First-principles data

We ran r2SCAN with a full core hole on an O atom (neighbours In at 2.08 Å (which has 5 O), In at 2.11 Å (6 O), In at 2.14 Å (5 O)) in amorphous oxide with a metal composition of In:Ga:Zn = 2:1:1 (defect-free quenched configuration #1, spectral broadening 1 eV, measured ZnO peak used as the energy calibration standard) (remark: such values missed their lab check; a learned potential made the glass) and found that its onset energy of the oxygen K-edge NEXAFS spectrum at the 0.25 Mb level is 531.54 eV, its O K-edge XAS intensity-weighted average energy (IWAE, 528–548 eV) is 538.50 eV, its O K-edge NEXAFS peak position (1st of 2) is 533.1 eV and its photon energy of O K-edge absorption peak 2 of 2 is 540.2 eV.
When the ligand-exchange pathway from SiF4 + AlH(CH3)2 to SiHF3 + Al(CH3)2F in the gas phase is calculated with ωB97M-V//ωB97X-D3(BJ), the Eckart tunneling correction factor for the highest transition state at 100 °C is 1, the Eckart tunneling correction factor for the highest transition state at 200 °C is 1, the Eckart tunneling correction factor for the highest transition state at 300 °C is 1 and the Eckart tunneling correction factor for the highest transition state at 400 °C is 1.
When the Σ7 (0001) twist grain boundary in hcp Zr is calculated with r2SCAN meta-GGA (remark: may include another fault beside the boundary), the minimum Zr-Zr internuclear distance is 2.85 angstrom.
When wurtzite-type ZnO containing Si at 4.17% of cation sites and charge-balancing cation vacancies at 4.17% of cation sites (no applied stress, one SQS realization with cell contents Zn44Si2O48, uniformly poled (one domain)) is calculated with DFT-LDA (remark: not checked against measurements), the piezoelectric tensor component e33 is 1.23 C/m², the piezoelectric tensor component e31 is -0.66 C/m², the piezoelectric tensor component e15 is -0.50 C/m² and the e31,eff of a substrate-clamped thin film is -1.26 C/m².
We ran transition-state theory with Eckart tunneling on PW6B95-D3(BJ)//ωB97X-D3(BJ) on the gas-phase ligand exchange Mo(CH2CHCH2)Cp(CO)2 + BH3 → MoHCp(CO)2 + BH2CH2CHCH2 (remark: not checked against measurements) and found that its log₁₀ of the second-order rate constant (cm³ molecule⁻¹ s⁻¹) in the infinite-pressure limit at 100 °C is -24.0, its log₁₀ of the second-order rate constant (cm³ molecule⁻¹ s⁻¹) in the infinite-pressure limit at 200 °C is -20.3, its log₁₀ of the second-order rate constant (cm³ molecule⁻¹ s⁻¹) in the infinite-pressure limit at 300 °C is -18.0 and its log₁₀ of the second-order rate constant (cm³ molecule⁻¹ s⁻¹) in the infinite-pressure limit at 400 °C is -16.9.
When the removal of one surface atom as H2O(g) on initially bare bixbyite In2O3(111), after adsorbing 2.3 H per nm² (1.78 nm² cell) is calculated with HSE06//r2SCAN+rVV10 (remark: not checked against measurements; an upper bound; electrons probably enter the slab's conduction band, so it's sensitive to the cell and method; its electronic state is in doubt), the lowest removal energy found among the sites, with any ligands supplied by the surface is 1.27 eV.
When Cl on O's site in amorphous In-Zn oxide (In:Zn = 1:3) (at an O site originally bonded to Zn at 1.95 Å, Zn at 1.98 Å, Zn at 2.01 Å, In at 2.22 Å, Fermi level at the conduction band minimum, against ½Cl2 and ½O2) is calculated with HSE06 hybrid DFT (remark: a learned potential made the glass; not checked against measurements; one site in one model), the formation energy in charge state +1 is 1.91 eV and the formation energy in charge state -1 is 4.94 eV.
We ran r2SCAN+rVV10//rev-vdW-DF2 on the decomposition SiCl3I* → SiCl3* + I* over MnP-structured RhSi (011), Si termination, axes b < a < c (remark: not checked against measurements) and found that its ΔE_rxn (species adsorbed separately) is -1.44 eV.
We ran ωB97M-V//ωB97X-D3(BJ) on gas-phase negative ion formation via e⁻ + NbFCl3 → NbFCl2 + Cl⁻ (remark: not checked against measurements) and found that its thermochemical threshold at 0 K is 0.41 eV.
When Cl_C in 4H-silicon carbide (4H polytype, charge +2, spin 1/2, on the hexagonal site of C, about Cs symmetry, nucleus: Si with 4 C at 1.87 to 1.90 Å, 3.15 Å from the atom with the most spin, mean of 2 alike) is calculated with DD-PBE0 on HSE06 geometries, the Voronoi atomic spin population ρ is 0.014 electrons.
When a Si atom (bonded to 4 O at 1.58 to 1.78 Å; 2.9 Å from the defect's centre; 0.5 Å into the amorphous SiO2 from the interface) at an O vacancy (charge +2; 1.7 Å into the amorphous SiO2 from the interface) in a stack of amorphous Al2O3 film on amorphous SiO2 is calculated with PBEsol ΔSCF on HSE06 geometries (remark: atoms' shifts narrowly missed their lab check; one small model of the interface; atoms move off their sites; not converged with the cell's size; the frozen core made Si's shifts 12% too large in test molecules), the Si 2p CLS vs. mean BE inside defect-free a-SiO2 is 1.28 eV, the Si 2p initial-state shift with respect to the average binding energy in the interior of the amorphous SiO2 without the defect is 1.46 eV and the core-hole relaxation contribution to the Si 2p chemical shift vs. the defect-free a-SiO2 interior average is -0.18 eV.
We ran optB88-vdW//r2SCAN+rVV10 on the reaction Ru(PhEt)(Et-chd) → Ru(PhEt)* + Et-chd* (Ru(PhEt)(Et-chd) = (1-ethyl-1,4-cyclohexadiene)(ethylbenzene)ruthenium) at a full inhibitor layer of butanethiol (bound by BuSH → C4H9S* + ½ H2; 5.7 per nm²) on bare ruthenium(0001) (surface cell area 1.57 nm²) (remark: not checked against measurements; a surface atom is drawn up, over an unknown barrier; from a constrained structure, not a true saddle; its electronic state is in doubt) and found that its E_TS − E(separated reactants) is 6.67 eV, its activation energy from the adsorbed state is 7.42 eV and its ΔE‡ shift of the TS level by the inhibitor (inhibited − uninhibited, best site on each) is 8.49 eV.